Calculated properties

r2SCAN+D3(BJ) gives InS in #166 (+4.5% shear strain between [11-20] and [0001]) a lowest zone-center optical phonon frequency (negative if imaginary) of 46.62 cm^-1. DFT (r2SCAN) gives A15 PtCr3 (at 6 GPa) a lowest zone-center optical phonon frequency (negative if imaginary) of 85.07 cm^-1.